DFT results

* an O vacancy with added 2 Cl near the interface of amorphous SiO2 on amorphous InGaZnO4, 1.3 Å into the amorphous InGaZnO4 from interface 1: HISS (remark: one site in one model; its depth differs with its charge; not checked against measurements) binding energy of 2 Cl relative to free atoms (positive = bound), in charge state +1 before and after 3.33 eV, binding energy of 2 Cl relative to free atoms (positive = bound), in charge state 0 before and after 4.43 eV, −ΔE for the capture of 2 free Cl atoms, EF at the CBM of a-InGaZnO₄ 4.43 eV